DFT results

1. Al2YGe2 [P-3m1], (10-12) face: PBE γ_surf 0.7 J/m2
2. Zr2VAs2 [I4/mmm], (001) surface: r2SCAN+rVV10 γ_surf 0.7 J/m2